r2SCAN run on AlPdYb [Pnma] finished: absorption cross section per particle volume (C_abs/V) for a small sphere immersed in water, 400 to 700 nm = 21 μm²/μm³, absorption cross section per particle volume (C_abs/V) for a small sphere immersed in water, 700 to 1350 nm = 4.9 μm²/μm³
r2SCAN run on AgBa₂F₆ [Cmce] finished: μ_0M = 0.079 T
r²SCAN+rVV10 run on C₂₈H₂₄N₂S₂ [P-1] finished: energy above hull (E_hull) = 201 meV/atom, crystal binding energy relative to isolated atoms = 5.10 eV/atom, ρ = 1.36 g/cc
r2SCAN run on InRh₅Ca₂Ge₂ [P4/mbm] finished: imaginary dielectric function ε_2 (interband only) at 0.5 eV = 48, imaginary dielectric function ε_2 (interband only) at 0.75 eV = 30, imaginary dielectric function ε_2 (interband only) at 1 eV = 27, imaginary dielectric function ε_2 (interband only) at 1.25 eV = 24, imaginary dielectric function ε_2 (interband only) at 1.5 eV = 19, imaginary dielectric function ε_2 (interband only) at 2 eV = 18
r2SCAN run on LaPd3PtB [P6/mmm] finished: real part of the relative permittivity at 633 nm = 1.4, Im(ε) at 633 nm = 22
r2SCAN run on BiGa2Al(BO3)4 [C2] finished: m_h* (∥ b) = 1.6 m₀, hole effective mass along a direction 16° from [10−1] = 1.6 m₀, hole effective mass along a direction 4° from [101] = 4.3 m₀
r2SCAN run on PtRu₅Y₆ [Immm] finished: bulk elastic modulus = 120 GPa
r2SCAN run on NiFeTi₄ [F-43m] finished: Fe local moment = -2.16 Bohr magnetons, Ni local moment = 0.10 Bohr magnetons
r²SCAN+U run on Sn₂InCeBr₈ [P2/m] finished: net magnetic moment μ = 0.08 μB per atom
r²SCAN+rVV10 run on VAgRb₂Te₄ [Fddd] finished: main component V_zz of the EFG tensor at Rb = 1.05 ×10²¹ V/m², asymmetry parameter of the electric field gradient at Rb = 0.45, magnitude of e²qQ/h at the Rb site = 3.38 MHz, highest Rb NQR frequency = 1.75 MHz, main component V_zz of the EFG tensor at Ag = -3.38 ×10²¹ V/m², asymmetry parameter of the electric field gradient at Ag = 0.24
r2SCAN run on VAuSe₂ [P6₃/mmc] finished: mean atomic volume = 20.9 A^3/atom
r2SCAN run on Sr2AgGa3Sn4 [P-4m2] finished: imaginary dielectric function ε_2 (interband only) at 0.5 eV = 46, imaginary dielectric function ε_2 (interband only) at 0.75 eV = 28, imaginary dielectric function ε_2 (interband only) at 1 eV = 17, imaginary dielectric function ε_2 (interband only) at 1.25 eV = 13, imaginary dielectric function ε_2 (interband only) at 1.5 eV = 17, imaginary dielectric function ε_2 (interband only) at 2 eV = 30
r2SCAN run on BaLaPd2 [P21/m] finished: occupation n_4d per Pd atom = 9.4, Pd 4d-band center vs. E_F (occupied states) = -3.11 eV
r2SCAN run on CaMgSn5 [Cmmm] finished: reflectance at a wavelength of 450 nm = 77 %, reflectance at a wavelength of 550 nm = 78 %, reflectance at a wavelength of 633 nm = 75 %, reflectance at a wavelength of 650 nm = 75 %
r2SCAN run on AuPt₂IrBa₈ [Cmmm] finished: mean Bader effective charge Q_B of Ba = 0.93 e, mean Bader effective charge Q_B of Ir = -2.14 e, mean Bader effective charge Q_B of Pt = -1.86 e, mean Bader effective charge Q_B of Au = -1.60 e
r²SCAN+U run on PbFe₂Se₄O₁₂ [P1] finished: energy above hull (E_hull) = 0.0 meV/atom, ρ = 5.03 g/cc, formation energy with SOC = -1.187 eV/atom [expt.: PbFe2Se4O12 (triclinic, P-1): density 5.09 g/cm³ (calculated from X-ray cell)]
r2SCAN run on Ti₃MnCu₂S₈ [R-3m] finished: μ_0M = 0.23 T, spin polarization at E_F = 65 %
r2SCAN run on AlInCo₂Fe₂Ti₂ [P-4m2] finished: ΔH_f = -0.26 eV/atom
r²SCAN+rVV10 shifted to the HSE06 gap run on Sr5Bi2OS [P4/mmm] finished: zero-frequency electronic refractive index = 2.65, high-frequency dielectric constant = 7.04, refractive index at 589 nm = 3.27, optical anisotropy Δn in the long-wavelength limit = 0.037, double refraction for 589 nm light = 0.164, absorption threshold for vertical transitions at α = 1 μm⁻¹ = 1.51 eV
r2SCAN run on SnIrHf [P-62m] finished: average QTAIM atomic volume of Hf = 13.9 Å^3, average QTAIM atomic volume of Ir = 24.3 Å^3, average QTAIM atomic volume of Sn = 18.8 Å^3
r2SCAN run on Ga₄Ir₃Ru [I4/mmm] finished: absorption cross section per particle volume (C_abs/V) for a small sphere immersed in water, 400 to 700 nm = 15 μm²/μm³, absorption cross section per particle volume (C_abs/V) for a small sphere immersed in water, 700 to 1350 nm = 8.0 μm²/μm³
r²SCAN+rVV10 run on MnZn₄Te₄Se [I-4] finished: basal-plane hole effective mass = 0.84 m₀, m*_h,∥c = 0.73 m₀
r²SCAN+U run on Co₂NdBaO₅ [P4/mmm] finished: imaginary dielectric function ε_2 (interband only) at 0.5 eV = 3.4, imaginary dielectric function ε_2 (interband only) at 0.75 eV = 2.5, imaginary dielectric function ε_2 (interband only) at 1 eV = 0.88, imaginary dielectric function ε_2 (interband only) at 1.25 eV = 0.89, imaginary dielectric function ε_2 (interband only) at 1.5 eV = 0.76, imaginary dielectric function ε_2 (interband only) at 2 eV = 0.78
r2SCAN run on PdNiHf₄ [P4/mcc] finished: bandwidth of hyperbolic dispersion = 0.00 eV, absorptive part ε_2 of the interband dielectric function averaged from 800 to 2500 nm = 67